| Crystal | Space group | System | Functional | Remark | Result |
|---|---|---|---|---|---|
| 3C-SiC | F-43m | interstitial Si, spin magnetic moments of 1 and 0 μB in charge states +1 and 0, respectively | HISS | one charge is never the lowest (negative U); this method missed its lab check | (+1/0) level relative to the valence band maximum 1.90 eV; (+1/0) level's depth below the conduction band minimum 0.85 eV |
| HfO<sub>2</sub> on InGaZn<sub>4</sub>O<sub>7</sub> (both amorphous) | - | Zn atom (bonded to 2 O at 1.95 to 1.97 Å and 1 Ga at 2.40 Å; 1.6 Å from the defect's centre; 0.6 Å into the amorphous InGaZn4O7 from the interface) at an O vacancy (charge 0; 2.0 Å into the amorphous InGaZn4O7 from the interface) in a stack | HSE06 ΔSCF | atoms' shifts narrowly missed their lab check; one small model of the interface; includes a wider rearrangement of the stack; atoms move off their sites | Zn 2p binding energy shift with respect to the same atom without the defect 0.23 eV |
| a single Nb adatom on Rh(110) | - | - | transition-state theory on r2SCAN+rVV10 with PBEsol's prefactor | this method missed its lab check on barriers; the adatom is metastable, as it's lower once it enters or rearranges the surface; the slab's magnetism may be an artefact | single-path hopping rate in the most favourable direction at 25 °C 8.1e+07 s⁻¹; single-path hopping rate in the most favourable direction at 100 °C 6e+08 s⁻¹; single-path hopping rate in the most favourable direction at 250 °C 5.9e+09 s⁻¹; single-path hopping rate in the most favourable direction at 400 °C 2.1e+10 s⁻¹ |
| the aqueous cleavage of the Si-Si bond of Si(OSiH3)(SiH3)2-SiH3 (a cluster model of silicon under its native oxide) by HF2⁻ | - | 3 further explicit waters, etchant at 1 mol/L, an alternative to the lowest path found, associative path | ωB97M-V/C-PCM//B3LYP-D4 | this method missed its lab check | Gibbs energy of activation at 25 °C taken as the largest increase from the reactants or any preceding minimum 85.8 kJ mol⁻¹ |
| indium gallium oxide (amorphous, 3 In per 1 Ga) | - | In atom (bonded to 6 O at 2.11 to 2.45 Å), undefected host, quenched structure no. 6 | LAK on r2SCAN geometries | such values missed their lab check, which had only other elements; a learned potential made the glass | quadrupole coupling constant C_Q of ¹¹⁵In 190 MHz |
| amorphous form of In<sub>2</sub>O<sub>3</sub> | - | O atom (bonded to 4 In; 3.11 Å from the defect) at an O vacancy (charge 0; the missing O was bonded to 4 In; nearest metals In at 1.9 Å, In at 2.1 Å, In at 2.3 Å, In at 2.8 Å and In at 3.9 Å) | LAK on r2SCAN geometries | such values missed their lab check; a learned potential made the glass; the structure isn't a minimum in HSE06; it may ionize in a larger cell | NQCC C_Q for ¹⁷O 3.19 MHz |
| 5-atom Nb cluster on the Cu(100) surface | - | most stable structure located, not reacted with the substrate | PBEsol | the same calculation in r2SCAN+rVV10 missed its lab check | energy released per atom when isolated adatoms aggregate into the cluster (positive if exothermic) 1.89 eV; energy cost of splitting off one atom as an isolated adatom 1.58 eV; formation energy per atom relative to the bulk metal 1.41 eV; ΔE of fission into supported clusters of size 3 and 2 1.89 eV |
| (100)-oriented Si<sub>0.5</sub>Ge<sub>0.5</sub> (2×1 surface reconstruction, termination of 1 Cl/dimer atom) | - | one impact of a neutral 25 eV Kr atom, perpendicular incidence, target point 0.1 Å from the highest Si, line 0.64 Å from Cl lying 1.9 Å above the top and 0.10 Å from Si lying at the top, substrate at 0 K, snapshot at the projectile's force maximum | r2SCAN+rVV10 on r2SCAN geometries | not checked against measurements; one trajectory, not a mean | relative potential energy (reference: substrate at rest, projectile far from the surface) 8.21 eV |
| Re_5 on single-layer MoTe<sub>2</sub> | - | - | r2SCAN+rVV10 | this method missed its lab check; reactions weren't searched for, so a lower one may exist | energy of the surface-bond-breaking configuration relative to the lowest-energy intact configuration -10.27 eV |
| gas-phase addition reaction of MoO<sub>2</sub>Cl<sub>2</sub> with HCOOH giving MoO(HCOO)(OH)Cl<sub>2</sub> | - | - | PW6B95-D3(BJ)//ωB97X-D3(BJ) | not checked against measurements | enthalpy change of the reaction at 298 K 1.4 kJ mol⁻¹ |
| V_N near the Al<sub>2</sub>O<sub>3</sub>/Al<sub>0.25</sub>Ga<sub>0.75</sub>N(0001) interface | - | 1.5 Å from the Al<sub>2</sub>O<sub>3</sub>/Ga-face Al<sub>0.25</sub>Ga<sub>0.75</sub>N(0001) interface (interface 1), on the Al<sub>0.25</sub>Ga<sub>0.75</sub>N side | TASK | one site in one model; the defect moves or rebonds away from this site; includes a wider rearrangement of the stack; a lower state of another sort isn't counted; an unsure charge correction; the same calculation in HSE06 missed its lab check | +3/+1 trap level above the Al<sub>0.25</sub>Ga<sub>0.75</sub>N valence band edge 1.54 eV |
| ZrSi<sub>2</sub> | Cmcm | N at an interstitial site | r2SCAN | not checked against measurements | formation energy relative to the most stable N site in the extreme Zr-rich limit, where a native defect has zero formation energy 0.84 eV; formation energy relative to the most stable N site in the extreme Si-rich limit, where a native defect has zero formation energy 1.43 eV; E<sub>f</sub> − E<sub>f</sub>,min for N sites at mid-range chemical potentials 0.06 eV |
| diffusion of hydrogen along the Σ3 (112)[1-10] symmetrical tilt grain boundary in body-centered cubic niobium | - | - | RPBE | the same calculation in r2SCAN missed its lab check | activation energy for migration of interstitial H along [1-10] 0.16 eV; activation energy for migration of interstitial H along [11-1] 0.18 eV |
| reaction SiH3Cl* → SiH2Cl* + H* on Si-terminated PtSi(011) (axes b < a < c) precovered with 4.4 PF3 per nm² | - | surface cell area 1.58 nm² | harmonic transition-state theory on optB88-vdW//rev-vdW-DF2 | the same calculation in rev-vdW-DF2 missed its lab check on clean surfaces' barriers; the layer rearranges into a lower form than its reference; the layer has a lower arrangement that the search missed; counts from the reactant's rearranged layer; the search may have missed a lower arrangement of the layer | log10 of the forward rate constant in s⁻¹ at 200 °C 9.8; log10 of the forward rate constant in s⁻¹ at 300 °C 10.0; log10 of the forward rate constant in s⁻¹ at 400 °C 10.2 |
| ZrSiO4 | I41/amd | P on Si's site next to a vacancy of Si, charge 0, spin 1/2, about Cs symmetry, nucleus: Zr with 8 O at 2.11 to 2.26 Å, 2.15 Å from the atom with the most spin | r2SCAN on HSE06 geometries | the isotropic part lacks core polarization; in a test radical the isotropic part was over 25% off the all-electron value | ⁹¹Zr anisotropic hyperfine coupling constant b (A∥ = a + 2b) -0.51 MHz |
| Ge(100)-(2×1), with one F on each dimer atom | - | etch step (*Ge)2(*GeF)GeF + H2O(g) → (*Ge)2GeF(OH) + *GeHF (H2O breaking the Ge-Ge dimer bond), 1.28 nm² cell | r2SCAN+rVV10 | this method missed its lab check on barriers | reaction barrier measured from the adsorbed initial state 0.84 eV; saddle-point energy relative to the separated-reactant asymptote 0.09 eV; energy barrier for the reverse reaction 0.86 eV |
| corundum (Al<sub>2</sub>O<sub>3</sub>) | - | Mn atom occupying an Al lattice site, spin magnetic moments of 3 and 4 μB in charge states +1 and 0, respectively | DD-r2SCAN | such values missed their lab check | emission FWHM at 0 K for electron capture in charge state +1 0.87 eV; full width at half maximum of the emission band at 0 K for hole capture at charge 0 0.75 eV |
| wurtzite GaN | P6<sub>3</sub>mc | B–Fe defect pair (B<sub>Ga</sub>–Fe<sub>Ga</sub>), charge -1, spin 2, about C1 symmetry, nucleus: N with 3 Ga at 1.91 Å and 1 Fe at 2.06 Å, 2.06 Å from the atom with the most spin | PBEsol on HSE06 geometries | - | isotropic ¹⁴N hfcc 3.53 MHz; dipolar hyperfine coupling T of ¹⁴N (A∥ = A<sub>iso</sub> + 2T) 0.75 MHz; ¹⁴N quadrupole coupling constant e²qQ/h -1.14 MHz; spin density integrated over the atom's Voronoi cell 0.094 electrons |
| gas-phase dissociative electron attachment e⁻ + MnCpF → MnF⁻ + Cp | - | - | CCSD(T)//ωB97X-D3(BJ) | not checked against measurements | E<sub>th</sub> (thermochemical, 0 K) 2.17 eV |
| α-cristobalite SiO2(101) with 4.9 F per nm² | - | C atom (bonded to 3 H and N; one of 8 alike) of intact adsorbed Sn(NMe2)4, coverage 0.61 per nm² | r2SCAN ΔSCF on r2SCAN+rVV10 geometries | not checked against measurements | C 1s binding energy shift with respect to C bound to 3 H and one N in gas-phase TDMASn 0.81 eV; C 1s core-level shift in the initial-state approximation, referenced to C bonded to 3 H and N in gaseous tetrakis(dimethylamino)tin 1.25 eV; ΔBE_FS(C 1s) vs. C bonded to 3 H and N in gas-phase Sn(N(CH3)2)4 -0.44 eV |
| Si | Fd-3m | ordered N-for-Si substitution (1 per 16 Si sites), charge-neutral Si<sub>15</sub>N cell with R3m symmetry, sheared on the (111) plane in the [11-2] direction, remaining stresses relaxed to zero | RPBE | the cell distorts with no load, and only one orientation of that was followed | true stress in shear at 1.4% strain 0.60 GPa; true stress in shear at 3.5% strain 1.42 GPa; true stress in shear at 7% strain 2.65 GPa; true stress in shear at 8.8% strain 3.17 GPa; true stress in shear at 10.5% strain 3.63 GPa; true stress in shear at 12.2% strain 3.96 GPa |
| one Sr adatom on free-standing monolayer 1H-MoS<sub>2</sub> with three vacant S columns around one ring | - | - | r2SCAN+rVV10 | this method missed its lab check; a lower state that displaces an atom of the sheet isn't counted | E<sub>b</sub> at the lowest-energy site, relative to the free atom (positive = bound) 5.00 eV; lowest-energy-site energy with respect to bulk strontium -3.02 eV; energy at the most stable site relative to an adatom on the pristine sheet -3.24 eV |
| indium zinc oxide (amorphous, 5 In per 1 Zn) | - | O atom (bonded to 3 In and 1 Zn at 2.05 to 2.15 Å), undefected host, quenched structure no. 7 | LAK on r2SCAN geometries | such values missed their lab check; a learned potential made the glass | NQCC C_Q for ¹⁷O 2.80 MHz |
| In2O3 (Ia-3) with Ta on 1.56% of the In sites (4.8×10²⁰ cm⁻³) | - | periodic array of neutral dopants, site beside 6 O, at the undoped r2SCAN lattice, site symmetry 2, no spin-orbit coupling | TASK on r2SCAN geometries | the same calculation in HSE06 missed its lab check; another form is close in energy, and other methods may prefer it | Moss–Burstein shift from rigid-band filling of the pure host to the same electron concentration 1.128 eV; Drude effective mass of the dopant-free host with as many conduction electrons, modelled with rigid bands 0.397 m0; unscreened Drude plasma frequency of the pure host with equivalent rigid-band electron doping 1.82 eV |
| Al(N(CH3)2)(dmap) adsorbed on Al/Cu-terminated θ-CuAl2(101) | - | dmap: 1-dimethylamino-2-propoxide | rev-vdW-DF2 | - | shortest interfacial Al–Cu bond, adsorbate Al to surface Cu 2.34 angstrom; nearest-neighbor distance from adsorbate Al to surface Al 2.79 angstrom; shortest interfacial O–Al bond, adsorbate O to surface Al 1.96 angstrom; shortest interfacial N–Al bond, adsorbate N to surface Al 2.12 angstrom; max. C-C bond length (adsorbate) 1.53 angstrom; d(Al–O) in the adsorbate 1.86 angstrom |
| the aqueous cleavage of the Si-N bond of Si(OH)3-NHSi(OH)3 (a cluster model of silicon nitride) by H3PO4 with H3O⁺ | - | 3 further explicit waters, etchant at 1 mol/L, its parts already together, associative path | ωB97M-V/C-PCM//B3LYP-D4 | this method missed its lab check; the change with temperature is unreliable; ωB97M-V's Si-N barriers are far below those from measured etch rates | log10 of the Eyring rate constant per bond (s⁻¹) at 80 °C and 1 M preassociated etchant 2.8; log10 of the Eyring rate constant per bond (s⁻¹) at 160 °C and 1 M preassociated etchant 2.3 |
| In-Ga-Zn oxide (amorphous, 1:2:1 metal atomic ratio) | - | O atom (bonded to 2 In and 2 Ga; 3.77 Å from the defect) at interstitial H (charge -1; as H on metal; nearest metals Ga at 1.6 Å, Ga at 1.8 Å, Ga at 2.8 Å, In at 3.0 Å and Ga at 3.2 Å) | r2SCAN | not checked against measurements; a learned potential made the glass; usually not the lowest form at this charge; without the cell's charged background, about 0.2 eV higher per unit of positive charge; with the core hole its sign may differ | initial-state O 1s core-level binding energy shift relative to the O average in the defect-free film 0.11 eV; initial-state oxygen 1s core-electron binding energy minus that of the same atom without the defect -0.24 eV |
| amorphous InGaZnO<sub>4</sub> with 6.9 OH/nm² | - | band of the antisymmetric C-H stretch of CH3 bonded to N (the lower in wavenumber of 2 such; 2 modes per cell) at the reacting site before the step O-H* + O-SiMe2(NMe2)* → (O)2SiMe2* + HNMe2 (earlier: SiMe2(NMe2)2 binds at O-H and loses NMe2 as HNMe2), cell area 1.2 nm² | r2SCAN+rVV10 | such values missed their lab check in r2SCAN+rVV10; one small patch, and a learned potential made the glass | harmonic freq. (intensity-weighted avg.) 3024 cm-1; anharmonic frequency (Morse estimate) 2891 cm-1; ω<sub>harm</sub> (D in place of H) 2239 cm-1 |
| initially bare rutile SnO2(110), after adsorbing 7.0 HBr per nm² | - | 1.29 nm² cell | r2SCAN+rVV10 | a rebuilt layer, which a real surface needn't reach; sensitive to the slab's thickness | number of back bonds broken in the simulation cell 6 |
| interstitial O near the interface of HfO2 on GaN(0001) | - | 1.0 Å into the amorphous HfO2 from interface 1, the Ga face, (0001), of GaN against HfO2, bonded to 2 Ga + 1 N at charge +2, bonded to 1 Ga + 2 Hf at charge -2, Fermi level at the VBM of GaN, against O2 molecules | HSE06 | one site in one model; its depth differs with its charge; not checked against measurements | defect formation energy in charge state +2 -0.38 eV; defect formation energy in charge state +1 0.28 eV |
| A-La<sub>2</sub>O<sub>3</sub> | - | F–Si defect pair (F<sub>O</sub>–Si<sub>La</sub>), charge +1, spin 1/2, on the O site with 6 La at a mean 2.73 Å, about C1 symmetry, nucleus: La with 7 O at 2.34 to 2.79 Å, 3.85 Å from the atom with the most spin | DD-PBE0 on HSE06 geometries | hardly checked against measurements for such a metal; this charge is never the stable one; the cell is far too small for this state; the orbital term is left out, and may be large; the isotropic part lacks core polarization | isotropic hyperfine constant a<sub>iso</sub> of ¹³⁹La 24.2 MHz; axial component T of the ¹³⁹La A-tensor (A∥ = a<sub>iso</sub> + 2T) -0.37 MHz |
| bare Al(111) | - | band of the symmetric N-C stretch of CH3 bonded to N (mixed with the rock of CH3 bonded to N; one mode per cell) at the reacting site after the step SiMe3(NMe2) → SiMe3* + NMe2*, 1.1 nm² cell | rev-vdW-DF2 | not checked against measurements; the product may have lower forms | IR band intensity per simulation cell (electric field along the surface normal) 20 km/mol |